## monoclinic CuAlSSe (Cc), P1 order with 67% unlike pairs
DFT-HSE06 results
energy relative to the ordered I212121 structure: -3.486 meV/atom

## trigonal NaInMoF6 (P312)
PET-OMat-S (machine-learned potential) results
cell volume per atom: 19.0 Å³ per atom

## BaZn2O3 (Immm), on the lattice of SrZn2O3
HLE16 results
calculated bandgap: 3.43 eV

## B5P2AsSb2 (P1), P1 order with 56% unlike pairs
AM05 results
remark: doubtful: it includes the strain energy of another functional's geometry
energy relative to the ordered C2 structure: 7.191 meV/atom